optB88-vdW//rev-vdW-DF2 gives the reaction Cu(P(CH3)3)(acac)* → Cu(P(CH3)3)* + acac* on Al-terminated θ-CuAl2(001) precovered with 21.9 Cu per nm² (1.83 nm² cell, acac: acetylacetonate) (remark: the same calculation in rev-vdW-DF2 missed its lab check on clean surfaces' barriers; the surface itself rearranges; a bond is so stretched that an adsorbate may be little more than its pieces; the layer rearranges into a lower form than its reference; an adsorbed state may be short-lived; it may split as it lands; the saddle has no imaginary mode on a rigid slab; counts from the reactant's rearranged layer; the layer is metastable) an activation energy from the adsorbed reactant of 0.40 eV.